Simulation summary

RPBE predicts that interstitial N at the Σ5 (310)[001] symmetric tilt grain boundary in CsCl-type IrAl (one solute atom per 0.85 nm²) (remark: not checked against measurements) has a segregation energy from an interstitial site in bulk IrAl (negative if bound) (most stable site) of -2.53 eV.